Calculated properties

According to HSE06, Cu(Hf) in monoclinic hafnium dioxide (charge -2, 1 unpaired electron, Cu relaxed off the site) has a Cu self-force constant along the softest principal axis of 4.4 eV/Å², a middle eigenvalue of the on-site force-constant matrix of Cu of 14.5 eV/Å² and a largest eigenvalue of the on-site force-constant matrix of Cu of 19.4 eV/Å². According to HSE06, Cu(Si) in 4H-carborundum (4H polytype, hexagonal (h) Si site, charge -2, 1 unpaired electron) (remark: rough, as its electronic state depends on the k-points) has a Cu self-force constant along the softest principal axis of 9.0 eV/Å², a middle eigenvalue of the on-site force-constant matrix of Cu of 12.0 eV/Å² and a largest eigenvalue of the on-site force-constant matrix of Cu of 12.5 eV/Å².